First-principles data

gaseous Ir(CH2CHCHCH2)(NH2NH) by ωB97X-D3(BJ) → molecular dipole moment 2.82 D
a-InGaZnO (In:Ga:Zn = 2:3:1), O atom (bonded to 2 Ga and 1 Zn; 3.03 Å from the defect) at interstitial H (charge +1; as a hydroxyl; nearest metals Ga at 2.3 Å, Ga at 2.5 Å, Ga at 2.5 Å, Ga at 2.9 Å and Zn at 3.0 Å) by DFT-r2SCAN (remark: such values missed their lab check; a learned potential made the glass; includes a lasting rearrangement of the glass) → ¹⁷O quadrupolar coupling constant C_Q 5.08 MHz, quadrupole asymmetry parameter η 0.43
single aluminum adatom at an A-type step, with its square microfacet, on Au(111) by RPBE (remark: the same calculation in r2SCAN+rVV10 missed its lab check on metal adatoms; a lower site may have been missed; the adatom is metastable, as it's lower once it enters or rearranges the surface) → E_ad at the lower side of the step edge (isolated-atom reference, negative = stable) -3.824 eV
a-La2O3/a-HfO2 interface with a nearby oxygen vacancy, 1.3 Å into the amorphous HfO2 from interface 1, total charge +1, reaction: H in the O vacancy → the vacancy + H on a nearby anion by HSE06 + transition-state theory with a kT/h prefactor (remark: one path at one site in one model; the products have a lower arrangement; not checked against measurements) → log10 of the ZPE-corrected reverse rate constant in s⁻¹ at 125 °C 7.7, log10 of the ZPE-corrected reverse rate constant in s⁻¹ at 400 °C 10.1